compound, symmetry, case, theory, remark, formation energy from the elements [eV atom⁻¹]
vacancy-ordered double perovskite cesium tin(IV) bromide, -, -, MACE-MPA-0 (machine-learned potential), -, -1.43
TiTaRu4Al2, R-3m, -, PET-OMAD-S (machine-learned potential), -, -0.75
AsINb, "Cm, #8", -, DFT-PBE, -, -0.23
O8TiV2W, "Pm, #6", -, DFT (LDA), doubtful: it includes the strain energy of another functional's geometry, -2.78
Pb2SeSnTe2, "P-3m1, #164", -, PET-OMAD-S (machine-learned potential), -, -0.40
I2OSr2, "Ibam, #72", -, DFT-PBE, -, -2.24
O9Re2W, "P-3m1, #164", -, DFT-PBEsol, -, -1.97
SeTe3Zr2, -, sheet, PW91, doubtful: it includes the strain energy of another functional's geometry, -1.01